Calculated properties

Q: What does r2SCAN ΔSCF on r2SCAN+rVV10 geometries give for a surface Zn atom (bonded to 3 O, and to O of the adsorbate; 1.4 Å below the adsorbate-free surface's top heavy atom; one of 2 alike) beside intact adsorbed Mo(CO)6 on hydroxyl-terminated wurtzite ZnO(0001) with bridging OH at a surface density of 5.6 nm⁻² (coverage 0.92 per nm²) (remark: its lab check passed, but had no case like this; the slab has an unscreened polarization field; the slab's own field lowers the top's lines by roughly 0.2 eV against the substrate's; its calibration, in a metal, may not carry over; a bond of the surface opens)?
A: The Zn 2p3/2 BE (vs. E$_{vac}$ of the adsorbate-free surface, one-point calibration to experiment) is 1024.29 eV.